Calculated properties

With r2SCAN+rVV10, we obtain for a free-standing (0001) film of 4 cation layers cut from layered hexagonal (P63/mmc) GaN (indexed on a 3.3 × 3.3 × 4.7 Å cell, bare) (remark: not checked against measurements) an interplanar spacing of cation planes 1 and 2, indexed from the surface with the higher vacuum energy level of 2.249 Å, an interplanar spacing of cation planes 2 and 3, indexed from the surface with the higher vacuum energy level of 2.391 Å and an interplanar spacing of cation planes 3 and 4, indexed from the surface with the higher vacuum energy level of 2.248 Å.
Calculations on an O atom (neighbours Ga at 1.77 Å (which has 3 O), In at 2.18 Å (5 O), In at 2.21 Å (5 O); 2.66 Å from the defect) at an O vacancy (charge +2; the missing O was bonded to 1 In, 1 Ga and 2 Zn; nearest metals Ga at 2.4 Å, In at 2.5 Å, Zn at 2.5 Å, Zn at 2.8 Å and Ga at 3.2 Å) in a-InGaZnO4 at a low density of 5.53 g/cm³ with r²SCAN (remark: not checked against measurements; a learned potential made the glass; without the cell's charged background, about 0.2 eV higher per unit of positive charge; with the core hole its sign may differ) yield an initial-state oxygen 1s core-electron binding energy minus its mean value in the film without defects of 0.50 eV and an initial-state O 1s core-level shift (CLS) from the same atom's binding energy in the pristine structure of 1.01 eV.
With transition-state theory on r2SCAN+rVV10, we obtain for trihydrido(trimethylamine)aluminium adsorbed on a full inhibitor layer of aniline (bound by aniline → C6H6N* + ½ H2; 1.9 per nm²) on Ru(0001) (clean surface) (1.57 nm² cell, gas at 10 Pa) (remark: not checked against measurements; with estimated vibrations) a lg θ_eq for molecular adsorption at 250 °C, with no reactions considered of 0.0.
With PBE0-D3(BJ)/SMD//B3LYP-D4 with no outer waters, we obtain for the aqueous conversion of [RuOF4(H2O)] (octahedral, triplet) to [RuOF4(H2O)] (octahedral, singlet) (remark: not checked against measurements) a standard ΔG at 25 °C of 7.6 kJ mol⁻¹.
With r²SCAN, we obtain for an In atom (neighbours O at 2.08, 2.09, 2.11, 2.17 and 2.20 Å; nearest metal Zn at 3.05 Å; 4.82 Å from the defect) at an O vacancy (charge +1; the missing O was bonded to 2 In and 2 Zn; nearest metals In at 2.0 Å, Zn at 2.3 Å, Zn at 2.5 Å, In at 2.7 Å and Zn at 3.2 Å) in amorphous indium zinc oxide with an atomic In:Zn ratio of 1:2 (remark: a learned potential made the glass; it may ionize in a larger cell; this form is never the stable one in HSE06) a s contribution to the local spin moment in the PAW sphere of 0.002 electrons, a spin-up minus spin-down p occupancy of the atom's PAW sphere of 0.001 electrons and a d spin density integrated over the atom's PAW sphere of 0.001 electrons.
Calculations on gaseous CuClBr (name: bromochlorocopper) with r2SCAN-D4//ωB97X-D3(BJ) (remark: not checked against measurements) yield an adiabatic IP (cation undergoes rearrangement) of 10.90 eV.
Calculations on the etch step (*O)3Si(OH) + HCl(g) → (*O)3SiCl + H2O(g) (HCl replacing OH) on α-quartz SiO2(10-10) with 7.6 vicinal silanols per nm² (1.31 nm² cell) with transition-state theory on RPBE//r2SCAN+rVV10 (remark: r2SCAN+rVV10 missed its lab check on barriers) yield a common logarithm of the rate in s⁻¹ per empty site for crossing the barrier from the gas at 1 Torr and 25 °C of -29.8, a common logarithm of the rate in s⁻¹ per empty site for crossing the barrier from the gas at 1 Torr and 250 °C of -16.2 and a common logarithm of the rate in s⁻¹ per empty site for crossing the barrier from the gas at 1 Torr and 600 °C of -8.9.
Calculations on off-center O on the Co site in cobalt disilicide (CoSi2) (#225) with LAK + defect scattering theory (remark: not checked against measurements) yield a specific residual resistivity (dilute limit) of 23.0 μΩ cm per at.%.
With RPBE ΔSCF on r2SCAN+rVV10 geometries, we obtain for a Zn atom (in CH3Zn; bonded to C, and to 3 Ir of the surface) of reacted ZnMe2 (split into CH3Zn (on Ir) and CH3 (on Ir)) on bare Ir(111) slab (coverage 0.98 per nm²) (remark: its lab check passed, but had no case like this; its calibration, in a metal, may not carry over; other products may be lower) a Zn 2p3/2 BE (vs. E_F, one-point calibration to experiment) of 1020.79 eV.
With HSE06 on r2SCAN geometries, we obtain for glide on (111) with slip vector 1/2[1-10] in aluminium antimonide (AlSb) (#216) (in the shuffle set, with 2×10²⁰ free electrons per cm³) (remark: not checked against measurements) an unstable stacking-fault energy, relaxed only along the normal of 960 mJ/m².
With r2SCAN+rVV10, we obtain for a (001)-oriented TiO2/SnO2 superlattice in the rutile structure (1 and 1 cation planes in turn, stress-free, space group Cmm2) (remark: not checked against measurements) an ECoN(Ti) of 5.7, a largest deviation of Ti from its ideal lattice site of 0.11 Å and a largest deviation of O from its ideal lattice site of 0.06 Å.
Calculations on the reaction Zr* + 4 F* + 2 Hacac(g) → Zr vacancy + ZrF2(acac)2(g) + 2 HF(g) at a top Zr atom (originally bonded to 6 F) on (100) crystal plane of beta-phase ZrF4, as a surface (1.54 nm² cell) with r2SCAN+rVV10 (remark: this method missed its lab check on which materials etch) yield an overall ΔE per removed atom of 3.02 eV.
Calculations on an H atom (of a hydroxyl; nearest O at 0.983 and 1.90 Å; its O has Ga at 1.91 Å (which has 4 O), Ga at 1.98 Å (5 O), In at 2.50 Å (6 O)) at interstitial H (charge +1; as a hydroxyl; nearest metals Ga at 2.4 Å, Ga at 2.5 Å, Ga at 2.8 Å, Ga at 2.8 Å and In at 3.2 Å) in amorphous In-Ga-Zn oxide (In:Ga:Zn = 2:3:1) with HSE06 on r2SCAN geometries (remark: such values missed their lab check, which had only other elements; a learned potential made the glass) yield a ²H quadrupole coupling constant C_Q of 0.238 MHz and an asymmetry parameter of the nuclear quadrupole interaction of 0.09.
Calculations on the gas-phase dissociative electron attachment e⁻ + PhNO2 → C6H4NO2 (SMILES O=[N+]([O-])c1[c]cccc1) + H⁻ (parent molecule: nitrobenzene) with CCSD(T)//ωB97X-D3(BJ) (remark: not checked against measurements) yield a thermodynamic threshold energy at 0 K of 4.20 eV.
Calculations on an O atom (bonded to 2 In and 2 Zn; to 1 In and 2 Zn without the defect; 2.50 Å from the defect) at interstitial H (charge -1; as H on metal; nearest metals Zn at 1.7 Å, In at 2.0 Å, Ga at 2.9 Å, Zn at 2.9 Å and Zn at 3.2 Å) in In-Ga-Zn oxide (amorphous, 3:1:2 metal atomic ratio) with LAK on r2SCAN geometries (remark: such values missed their lab check; a learned potential made the glass; usually not the lowest form at this charge) yield a C_Q (e²qQ/h) of ¹⁷O of -2.69 MHz.
Calculations on an extra Si atom in amorphous Ti35Al15N50 (relaxed from the largest voids, mean over sites) with PBEsol on r2SCAN geometries (remark: the same calculation in r2SCAN missed its lab check; a learned potential made the glass; single hops understate the barrier to diffusion) yield a smallest single-jump activation barrier of 1.60 eV and an insertion energy at the transition state of the easiest hop, with respect to bulk Si of 1.78 eV.
Calculations on an isolated neutral H–Os atom pair (lowest electronic state found, relative to the separate atoms) with scalar-relativistic r2SCAN (remark: not checked against measurements; lacks spin-orbit coupling, which matters here) yield an energy relative to the separated atoms at R = 1 Å of 6.054 eV, an energy relative to the separated atoms at R = 1.1 Å of 2.097 eV, an energy relative to the separated atoms at R = 1.2 Å of -0.316 eV and an energy relative to the separated atoms at R = 1.3 Å of -1.741 eV.
Calculations on CH3CH(CH3)NC(CH3)N* → CH3C(CH3)NC(CH3)N* + H* on Cu(111) with harmonic transition-state theory on r2SCAN+rVV10//rev-vdW-DF2 (remark: the same calculation in rev-vdW-DF2 missed its lab check on barriers) yield a log10(k_1/s⁻¹), forward step, T = 200 °C of 4.3, a log10(k_1/s⁻¹), forward step, T = 300 °C of 5.9, a log10(k_1/s⁻¹), forward step, T = 400 °C of 7.1 and a log₁₀(k_−1/s⁻¹), reverse step, per site with θ = 1 for each reacting adsorbate, T = 300 °C of 7.3.
Calculations on the reaction Al(OCH3)2* + F* → Al vacancy + AlF(OCH3)2(g) at a top Al atom (originally bonded to 4 F and 2 O) on amorphous AlOF (in a rebuilt form of the surface, 1.39 nm² cell) with ωB97M-V//r2SCAN+rVV10 (remark: not checked against measurements; one site of one small amorphous model) yield an energy to desorb the etch product of 6.28 eV.
With HSE06 on r2SCAN geometries, we obtain for an In atom (neighbours O at 2.11, 2.12, 2.14, 2.17 and 2.18 Å; nearest metal Zn at 3.13 Å; 3.02 Å from the defect) at interstitial H (charge +1; as a hydroxyl; nearest metals In at 2.5 Å, In at 2.7 Å, In at 2.7 Å, In at 2.7 Å and Zn at 2.7 Å) in In-Ga-Zn oxide (amorphous, 2:2:1 metal atomic ratio) (remark: such values missed their lab check, which had only other elements; a learned potential made the glass; includes a lasting rearrangement of the glass) a ¹¹⁵In quadrupolar coupling constant C_Q of 270 MHz and an asymmetry parameter of the nuclear quadrupole interaction of 0.58.
Calculations on rutile TiO2 with 1 Si for Ti in 8 formula units ((001) film at -2% biaxial strain, space group C2/m, the ideal rutile cell's axes a ≤ b) with LDA (remark: the same calculation in r2SCAN+rVV10 missed its lab check; r2SCAN+rVV10 missed a lab check of how strain shifts anatase's soft mode; undoped rutile TiO2 comes out much too soft) yield a wavenumber of the soft transverse optical phonon polarised along a of 125 cm-1, a soft phonon frequency for polarization along b of 125 cm-1, a frequency of the soft mode polarized along c of 125 cm-1, an a-axis soft-mode contribution normalized to the a-axis ionic dielectric constant of 0.11, a relative weight of the soft mode in the phonon part of the permittivity (E ∥ b) of 0.11 and a fraction of the c-axis ionic permittivity due to the soft mode of 0.17.
Calculations on the gas-phase dissociative ionization e⁻ + Ru(CO)(PF3) → Ru(CO) + PF3⁺ + 2 e⁻ with r2SCAN-D4//ωB97X-D3(BJ) (remark: not checked against measurements; a ground state's spin is unsure) yield a thermodynamic threshold energy at 0 K of 12.86 eV.
Calculations on the gas-phase dissociative electron attachment e⁻ + HfCl2(OMe) → HfCl(OMe) + Cl⁻ with PBE0-D3(BJ)//ωB97X-D3(BJ) (remark: not checked against measurements; the spin-orbit correction may lower a closed shell slightly too much) yield a thermodynamic threshold energy at 0 K of 1.76 eV.
Calculations on Ba dissolved interstitially in amorphous silicon nitride SiN:H with 20% H (mean over cells' lowest sites) with PBEsol on r2SCAN geometries (remark: not checked against measurements; the glass is a bond-switching model; the guest binds to a flaw of the glass in some cells) yield a (+2/0) defect level above the top of the valence band of 1.60 eV.
Calculations on the 13 O atoms (those within 4 Å of the defect) at an O vacancy (charge 0; the missing O was bonded to 1 In, 2 Ga and 1 Zn; nearest metals Ga at 1.5 Å, In at 1.9 Å, Zn at 2.0 Å, Ga at 2.4 Å and In at 3.2 Å) in In-Ga-Zn oxide (amorphous, 2:1:3 metal atomic ratio) with r²SCAN (remark: not checked against measurements; a learned potential made the glass) yield a mean O 1s ΔBE (initial state, same atoms, defective minus defect-free) of -0.02 eV.
Calculations on Si_{S} in 2H-tungsten disulphide (#194) (with the pure elements as reservoirs) with rev-vdW-DF2 with HSE06 band edges (remark: not checked against measurements) yield a defect formation energy E^f for a mid-gap Fermi level of 3.17 eV and an energetically most favorable charge state, Fermi level halfway between VBM and CBM of -1 e.
With r²SCAN, we obtain for an In atom (bonded to 6 O; to 5 O without the defect; 2.73 Å from the defect) at interstitial H (charge +1; as a hydroxyl; nearest metals Zn at 2.4 Å, In at 2.7 Å, Ga at 2.8 Å, In at 2.8 Å and Zn at 3.0 Å) in In-Ga-Zn oxide (amorphous, 5:1:3 metal atomic ratio) (remark: not checked against measurements; a learned potential made the glass; without the cell's charged background, about 0.2 eV higher per unit of positive charge; with the core hole its sign may differ) an initial-state indium 1s core-electron binding energy minus its mean value in the film without defects of 0.46 eV and an initial-state In 1s core-level shift (CLS) from the same atom's binding energy in the pristine structure of -0.04 eV.
Calculations on Ta2AlC MAX phase (P63/mmc) with r²SCAN yield a unit cell dimension a of 3.0756 Å and a unit-cell edge length c of 13.9304 Å. In the lab, it shows a = 3.07, c = 13.8 Å (MAX phase).
Calculations on one H2 molecule in amorphous sp² network of BN with transition-state theory on PBE0-D3(BJ) on r2SCAN+rVV10 geometries (remark: not checked against measurements; the glass is a bond-switching model; for the intact gas, which may also react with the glass; uncertain by an order of magnitude or more; a real film may be far more permeable; in some cells the gas reacts beyond the saddle) yield a log10 P (P in mol m⁻¹ s⁻¹ Pa⁻¹, dilute gas, 25 °C, median of 5 cells) of -37.1, a log10 P (P in mol m⁻¹ s⁻¹ Pa⁻¹, dilute gas, 200 °C, median of 5 cells) of -28.4 and a log10 P (P in mol m⁻¹ s⁻¹ Pa⁻¹, dilute gas, 400 °C, median of 5 cells) of -23.9.
Calculations on the reaction Ru(acac)2(CO)2* → Ru(CH3C(O)CC(CH3)O)(acac)(CO)2* + H* on Ru/Si-terminated CsCl-type RuSi(110) (acac: acetylacetonate) with RPBE//rev-vdW-DF2 yield a transition-state energy relative to the gas-phase reactant of 3.27 eV.
With scalar-relativistic MP2, we obtain for an isolated neutral Sc–Sn atom pair (lowest electronic state found, relative to the separate atoms) (remark: not checked against measurements) an energy relative to the separated atoms at R = 0.3 Å of 7037.2 eV, an energy relative to the separated atoms at R = 0.35 Å of 4742.0 eV, an energy relative to the separated atoms at R = 0.4 Å of 3327.5 eV, an energy relative to the separated atoms at R = 0.45 Å of 2413.5 eV, an energy relative to the separated atoms at R = 0.5 Å of 1802.4 eV and an energy relative to the separated atoms at R = 0.6 Å of 1030.4 eV.
Calculations on Pt2Mo-type VNi2 ((101) top surface, current along [010], single crystal with fully diffuse surfaces) with r2SCAN + a Boltzmann size-effect model (remark: not checked against measurements; its bulk resistivity comes from a calculation that missed its lab check) yield a 295 K resistivity of a 5 nm-thick film of 21.8 μΩ cm, a 295 K resistivity of a 10 nm-thick film of 17.7 μΩ cm and a 295 K resistivity of a 20 nm-thick film of 15.6 μΩ cm.